Computed values

r2SCAN predicts that L21 Fe₂TiGa has a maximum local magnetic moment of 2.57 μB, a magnetic polarization J of 0.82 T and a magnitude of the spin polarisation of the Fermi-level density of states of 67 %.
r2SCAN gives Gd₃In₅ (No. 63) a maximum local magnetic moment of 7.29 μB, a magnetic polarization J of 0.00 T, a magnitude of the spin polarisation of the Fermi-level density of states of 0.00 % and an E(lowest non-FM order) − E(FM) of -27 meV per magnetic atom.
r2SCAN gives Ti5Re2O14 (P21/c) a maximum local magnetic moment of 0.64 μB, a magnitude of the spin polarisation of the Fermi-level density of states of 0.00 % and an E(lowest non-FM order) − E(FM) of -38.6 meV per magnetic atom.
r2SCAN gives Co₂ScO₂(BO₃) (No. 55) (remark: the magnetic order is undecided) a maximum local magnetic moment of 2.57 μB, a magnetic polarization J of 0.00 T and an E(lowest non-FM order) − E(FM) of -20 meV per magnetic atom.
r2SCAN gives AgPdTeO₆ (No. 163) a maximum local magnetic moment of 0.44 μB, a magnetic polarization J of 0.11 T, a magnitude of the spin polarisation of the Fermi-level density of states of 97 % and an E(lowest non-FM order) − E(FM) of 19 meV per magnetic atom.
r2SCAN predicts that Tm₆Ni₃Zn₂ (No. 139) (remark: 4f moments left out; the magnetic order is undecided) has a maximum local magnetic moment of 0.09 μB, a magnetic polarization J of 0.02 T and a magnitude of the spin polarisation of the Fermi-level density of states of 0.00 %.
r2SCAN+rVV10 predicts that Sr (Fm-3m) has a maximum local magnetic moment of 0.06 μB, a magnetic polarization J of 0.04 T, a magnitude of the spin polarisation of the Fermi-level density of states of 3 % and an E(lowest non-FM order) − E(FM) of 7.9 meV per magnetic atom.
r2SCAN gives Fe₅ZnB₂ (No. 140) a maximum local magnetic moment of 2.49 μB, a magnetic polarization J of 1.68 T, a magnitude of the spin polarisation of the Fermi-level density of states of 5 % and an E(lowest non-FM order) − E(FM) of 107 meV per magnetic atom.
r2SCAN+U+rVV10 predicts that LiBa6CaLa6NiW6O36 (P1) (remark: the magnetic order is undecided) has a maximum local magnetic moment of 1.12 μB, a magnetic polarization J of 0.02 T and an E(lowest non-FM order) − E(FM) of 0.0 meV per magnetic atom.
r2SCAN predicts that Cu₃RuO₆ (No. 148) has a maximum local magnetic moment of 1.20 μB, a magnetic polarization J of 0.12 T, a magnitude of the spin polarisation of the Fermi-level density of states of 93 % and an E(lowest non-FM order) − E(FM) of 33 meV per magnetic atom.
r2SCAN+rVV10 predicts that Na₂La₂Th₅ (No. 164) (remark: the magnetic order is undecided) has a maximum local magnetic moment of 0.12 μB, a magnetic polarization J of 0.01 T and a magnitude of the spin polarisation of the Fermi-level density of states of 0.00 %.
HSE06 gives Y₂V₂O₇ (No. 227) a maximum local magnetic moment of 0.83 μB, a magnetic polarization J of 0.19 T and an E(lowest non-FM order) − E(FM) of 5 meV per magnetic atom.